Simulation summary

| crystal | space group | system | method | remark | result |
|---|---|---|---|---|---|
| niobium tungsten platinum silicide NbW₂Pt₂Si₆ | Cm, #8 | - | PBEsol | - | computed band gap 0.00 eV |
| zircon-type ZrSiO₄ | - | substitutional Cd impurity at the Zr site (Cd_Zr), 1 out of 6 | PBEsol | doubtful | substitution energy 11.75 eV |
| W₂Mo₂Co intermetallic | Cm, #8 | (010) slab, film 4.7 angstroms in thickness | HSE06 | - | net moment 0.38 μB per atom |
| TiSnS₃Se | - | neutral Sn on the Ti site (Sn_Ti) (next to 4 S and 2 Se) in a sheet, 36-atom supercell | GAM | doubtful | electron affinity 5.52 eV |
| Ca₂Zn₄InGa₃ intermetallic | P-4m2, #115 | substitutional Sn impurity at the In site (Sn_In), 1 out of 4 | r2SCAN | doubtful | substitution energy 0.15 eV |
| BaMg₂Ga₆ intermetallic | Immm, #71 | substitutional K impurity at the Ba site (K_Ba), 1 out of 4 | r²SCAN+D3(BJ)-ATM | - | density of states within about 0.4 eV of the Fermi level 0.307 states/eV per atom |
| scandium hafnium zirconium nitride Sc₂Hf₃Zr₃N₈ | Fmmm, #69 | - | N12 | - | energy of formation -1.74 eV per atom |
| niobium tungsten rhenium selenide Nb₂WReSe₈ | Pmm2, #25 | - | r²SCAN+rVV10 | - | lattice constant a 3.409 Å; lattice constant b 12.79 Å; lattice constant c 5.844 Å |
| SrCo₂GeP | I4mm, #107 | - | BEEF-vdW | - | density of states within about 0.4 eV of the Fermi level 0.625 states/eV per atom |
| AgSbS | Pnma | N substituting for S, 1 in 8 | r2SCAN | - | substitution energy 2.84 eV |
| ZrTeHI | - | substitutional Sb impurity at the Te site (Sb_Te) in a sheet, 1 out of 9 | PBEsol | doubtful | work function 3.94 eV |
| YbVO4 | I41/amd | (100) surface, 3.5 Å film | r2SCAN | doubtful | electron affinity 6.81 eV |